{"compound": "Hf8C4N3", "space_group": "#12", "method": "r²SCAN", "mean imaginary dielectric constant ε₂ due to interband transitions at wavelengths of 800 to 2500 nm": 27}
{"compound": "HfNiRhPd", "space_group": "#47", "method": "r²SCAN", "mean imaginary dielectric constant ε₂ due to interband transitions at wavelengths of 800 to 2500 nm": 19}
{"compound": "Hf4Ga2CN", "space_group": "P-3m1", "method": "r²SCAN", "mean imaginary dielectric constant ε₂ due to interband transitions at wavelengths of 800 to 2500 nm": 24}
{"compound": "Sn2TeSe2", "space_group": "#71", "method": "r2SCAN+rVV10", "mean imaginary dielectric constant ε₂ due to interband transitions at wavelengths of 800 to 2500 nm": 12}
{"compound": "TaWSi4", "space_group": "#12", "method": "r²SCAN", "mean imaginary dielectric constant ε₂ due to interband transitions at wavelengths of 800 to 2500 nm": 14}
{"compound": "ordered Cu3Sn0.5Si0.5", "space_group": "#25", "method": "r²SCAN", "mean imaginary dielectric constant ε₂ due to interband transitions at wavelengths of 800 to 2500 nm": 23}
{"compound": "Sc4SnCSb", "space_group": "#63", "method": "r²SCAN", "mean imaginary dielectric constant ε₂ due to interband transitions at wavelengths of 800 to 2500 nm": 16}
{"compound": "TiNi4Rh", "space_group": "P6/mmm", "method": "r²SCAN", "mean imaginary dielectric constant ε₂ due to interband transitions at wavelengths of 800 to 2500 nm": 52}
{"compound": "RhSn3", "space_group": "#64", "method": "r²SCAN", "mean imaginary dielectric constant ε₂ due to interband transitions at wavelengths of 800 to 2500 nm": 40}
{"compound": "Ti3NbGe2C2", "space_group": "#156", "method": "r²SCAN", "mean imaginary dielectric constant ε₂ due to interband transitions at wavelengths of 800 to 2500 nm": 30}
{"compound": "AuSbSe", "space_group": "Pmn21", "method": "r2SCAN+rVV10", "mean imaginary dielectric constant ε₂ due to interband transitions at wavelengths of 800 to 2500 nm": 16}
{"compound": "Nd3Cu4Ge4", "space_group": "Immm", "method": "r²SCAN", "mean imaginary dielectric constant ε₂ due to interband transitions at wavelengths of 800 to 2500 nm": 19}
{"compound": "YPt7Si2", "space_group": "I4/mmm", "method": "r²SCAN", "mean imaginary dielectric constant ε₂ due to interband transitions at wavelengths of 800 to 2500 nm": 32}
{"compound": "Ta2WMo2Si3", "space_group": "#72", "method": "r²SCAN", "mean imaginary dielectric constant ε₂ due to interband transitions at wavelengths of 800 to 2500 nm": 55}
{"compound": "BaPt5Ga2", "space_group": "#71", "method": "r²SCAN", "mean imaginary dielectric constant ε₂ due to interband transitions at wavelengths of 800 to 2500 nm": 28}
{"compound": "TiRu3Ga2", "space_group": "#123", "method": "r²SCAN", "mean imaginary dielectric constant ε₂ due to interband transitions at wavelengths of 800 to 2500 nm": 11}